Calculated properties

We ran r²SCAN on a lithium atom occupying a zinc lattice site (Li_Zn) in Ca2Rh3Zn (R-3m, rhombohedral) (1 in 4) and found that its density of states within about 0.4 eV of the Fermi energy is 0.843 states/eV per atom. We ran DFT-LDA on Ba3SiCl2 (Immm, orthorhombic) (remark: doubtful: it includes the strain energy of another functional's geometry) and found that its formation energy from the elements is -1.54 eV/atom. We ran PBEsol+DMFT on Ta5Fe(101) (P4/mmm, tetragonal) (9.1 Å film) and found that its largest local d moment surviving at long times in the paramagnet is 0.600 μ_B, its largest instantaneous d-shell magnetic moment is 1.851 μ_B and its quasiparticle mass renormalisation is 1.206. We ran OFR2 on the neutral molybdenum vacancy (V_Mo) (site 2 of 3) in TaW2Mo3C3 (Cm, monoclinic) (27-atom cell, from the pure elements) (remark: doubtful: it includes the strain energy of another functional's geometry) and found that its defect formation enthalpy ΔHf is 2.41 eV. When a silver atom occupying a copper lattice site (Ag_Cu) in hexagonal delafossite YCuO2 (1 in 8) is calculated with HSE (remark: doubtful: it includes the strain energy of another functional's geometry), the energy of substitution is 0.75 eV. We ran DFT-LDA on Y3ZnGa2(10-10) (P-3m1, trigonal) (12.9 Å film) (remark: doubtful: it includes the strain energy of another functional's geometry) and found that its γ_surf is 1.39 J m⁻². When LaHfGe3(11-20) (P63/mmc, hexagonal) (9.6 Å film) is calculated with GGA-PBEsol, the γ_surf is 1.40 J m⁻². We ran r²SCAN on CaPbBi2As2O12 (C2, monoclinic) and found that its formation energy from the elements is -1.45 eV/atom. We ran r²SCAN on Y5N(11-20) (R-3m, rhombohedral) (5.2 Å film) and found that its ⟨dNN⟩ is 2.813 Å, its distance between the top and bottom atomic planes of the slab is 3.608 Å and its min. internuclear distance is 2.206 Å. We ran r²SCAN on YCuBi2(100) (P4/nmm, tetragonal) (6.7 Å film) and found that its theoretical bandgap energy is 0.00 eV. When the neutral gold vacancy (V_Au) in Ba2AuO2I (R-3m, rhombohedral) (24-atom cell, from the pure elements) is calculated with GGA-PBEsol, the defect formation enthalpy ΔHf is 1.85 eV. When Au substituting for Cu in Mg6Pd2Cu (P-3m1) (1 in 4) is calculated with optB86b-vdW, the density of states within about 0.4 eV of the Fermi energy is 0.330 states/eV per atom.